Simulation summary

formula	functional	remark	exchange frequency per pathway with a surface atom at 25 °C [s⁻¹]	exchange frequency per pathway with a surface atom at 100 °C [s⁻¹]	exchange frequency per pathway with a surface atom at 250 °C [s⁻¹]	exchange frequency per pathway with a surface atom at 400 °C [s⁻¹]
single Cu adatom on a 1-ML pseudomorphic Cu film on Ta(110)	transition-state theory on RPBE	not checked against measurements; the adatom is metastable, as it's lower once it enters or rearranges the surface; the adatom is partly embedded, or the surface buckles under it; the added element's arrangement is assumed; the prefactor is assumed, and may be tenfold off; only a scale, as the barrier is under 3 kT	2.4e+12	3.7e+12	6.4e+12	9.3e+12
single Mo adatom on Mg-substituted W(110) (Mg in 1/4 of the top layer)	transition-state theory on PBEsol with r2SCAN+rVV10's prefactor	not checked against measurements; the added element's arrangement is assumed; the prefactor is assumed, and may be tenfold off	1.9e-25	7.9e-18	3.9e-09	0.00025